DFT results

PBEsol ΔSCF on r2SCAN+rVV10 geometries run on β-Si3N4(0001) surface with 6.0 NH2 and 6.0 NH groups per nm², surface N atom (bonded to H and Si, and to B of the adsorbate; donating an H bond to N; level with the adsorbate-free surface's top heavy atom) beside the adsorbed product of the step N-BCl2* + N2H4 → N-BCl(NHNH2)* + HCl (earlier: BCl3 binds at N-H and loses Cl as HCl), adsorbate coverage of 0.67 per nm² (remark: its lab check passed, but had no case like this; the product may have lower forms) finished: N 1s core ionization energy (relative to the vacuum level of the surface with no adsorbate, calibrated using one experimental peak) = 401.62 eV, N 1s CLS relative to the substrate component = 1.07 eV
r2SCAN ΔSCF on r2SCAN+rVV10 geometries run on amorphous HfO2 surface with OH at an areal density of 6.7 nm⁻², N atom (bonded to 2 C and Al, and to Hf of the surface) of intact adsorbed Al(NMe2)3, adsorbate coverage of 0.84 per nm² (remark: its lab check passed, but had no case like this; one small patch, and a learned potential made the glass; at best metastable, as a reacted form is lower) finished: N 1s core ionization energy (relative to the vacuum level of the surface with no adsorbate, calibrated using one experimental peak) = 402.87 eV